Simulation summary

* amorphous InGaZnO4 (cooled at 3 K/ps), Zn atom (bonded to 4 O at 1.87 to 2.10 Å), defect-free, quenched sample 1: LAK on r2SCAN geometries (remark: such values missed their lab check; a learned potential made the glass) quadrupole coupling C_Q of ⁶⁷Zn 24.5 MHz